DFT results

Formula & Space group & Method & Largest shear thickness coupling k2 [%] & Largest clamped film e31f [C/m²] & Largest harvesting figure [GPa] \\
\hline
BeSnP2 & I-42d & r²SCAN & 0.0 & 0.06 & 0 \\
Se2S & C2 & r2SCAN+rVV10 and r2SCAN & 44.9 & 0.64 & 4.9 \\
Li3AlGeO5 & Pna21 & r²SCAN & 10.7 & 0.71 & 7.4 \\
ZnBeS2 & Pmc21 & r²SCAN & 0.1 & 0.06 & 0.05 \\
GeSi3 & P-4m2 & r²SCAN & 0.0 & 0.02 & 0 \\
Sr2RhRuO8 & P1 & r2SCAN and HSE06 & 12.7 & 0.99 & 11.2 \\
LiMgAlH6 & P321 & r²SCAN & 0.1 & 0.11 & 0.15 \\
monoclinic Cu2SiS3 & Cc & r²SCAN & 0.3 & 0.11 & 0.1 \\
langasite-type La3Ga5ZrO14 & - & r²SCAN & 0.7 & 0.44 & 1.1 \\
ZnTiAs2O6 & Cm & r²SCAN & 35.6 & 1.53 & 14.9 \\
ZnIn2Te2S2 & P1 & r2SCAN+rVV10 and r2SCAN & 2.5 & 0.23 & 0.52 \\
Cd2ZnSe3 & Imm2 & r2SCAN+rVV10 and r2SCAN & 1.5 & 0.21 & 0.5 \\